orthorhombic Cu2 O3 Sr1 (space group Pmmn); DFT (PBE); lattice parameter a 3.985 angstrom; lattice parameter b 11.54 angstrom; unit-cell edge length c 3.577 angstrom; volumetric mass density 5.302 g/cc; mean nearest-neighbor separation 2.028 angstrom; shortest interatomic distance 1.902 angstrom
fcc In; DFT (PBE); N(E) within ~0.4 eV of EF 0.420 states/eV per atom
hexagonal Ga1 Ti2 (10-10) surface (space group P63/mmc), 7.8 Å thick layer; DFT (PBEsol); work function Φ 3.93 eV
orthorhombic B1 Co1 Ni1 (010) surface (space group Ima2), 9.8 Å thick layer; MACE-MPA-0 (machine-learned potential); specific surface energy 3.11 J/m²
hexagonal C3 Si2 Ti1 (space group P63mc), N_C (next to 4 Si), dopant: N, 16.7%; r2SCAN meta-GGA; lattice parameter a 3.115 angstrom; unit-cell edge length c 15.83 angstrom; average bond length at the dopant site (4 nearest neighbors) 1.932 angstrom; change in cell volume per atom -1.390 %
monoclinic C1 N1 Nb4 (space group P21/m), Hf_Nb (next to 3 C), dopant: Hf, 12.5%; DFT (PBEsol); N(E) within ~0.4 eV of EF 0.446 states/eV per atom
CdI2-type MgI2 (space group P-3m1), sheet, 2 layers; r2SCAN+D3(BJ); IP 6.71 eV
AlNbCSi (space group R3m); DFT-LDA; N(E) within ~0.4 eV of EF 0.292 states/eV per atom
Mg3P2 (space group P-3m1), (11-20) surface, 10.3 Å film; DFT (PBE); E_vac − E_CBM 3.52 eV
rhombohedral Cr1 Cu1 S2 (space group R3m), neutral Cr_Cu, supercell size: 28 atoms, reference: pure elements; DFT-LDA (remark: doubtful: it includes the strain energy of another functional's geometry); formation enthalpy 0.70 eV
MnP-type IrSi (space group Pnma), (100) surface, 11.1 Å film; r2SCAN meta-GGA; N(E) within ~0.2 eV of EF 0.577 states/eV per atom
trigonal C1 Ta1 Ti1 (11-20) surface (space group P3m1), 10.7 Å thick layer; DFT (PBEsol); N(E) within ~0.2 eV of EF 0.814 states/eV per atom
monoclinic Bi1 Br2 Sb1 Se2 (space group P21/m), As_Se (next to 3 Sb), 1 out of 8; vdW-DF; energy of substitution 1.39 eV
TiO2 (anatase), N_O, 5% N doping, +2.4% biaxial strain in the (001) plane; DFT (PBE); total spin moment ms of the cell 1 μB
ThGaSi (space group I-4m2); DFT (PBEsol); volume per atom 20.8 A^3/atom
orthorhombic Ge1 O8 Si1 Sn2 (space group Cmm2); PBE+D3(BJ); calculated largest gap near EF 1.181 eV; calculated HOMO-LUMO energy gap ΔEHL 1.181 eV